Computed values

Within r²SCAN, Sr5Pa3O12 (P-62m) is found to have a plasma frequency of 0.58 eV, a rms Fermi velocity of 0.79 ×10⁵ m/s, a resistivity times mean free path of 118 ×10⁻¹⁶ Ω m², a lowest plasma frequency of 0.10 eV, a highest plasma frequency of 1.00 eV and a resistivity times mean free path along best axis of 40.4 ×10⁻¹⁶ Ω m².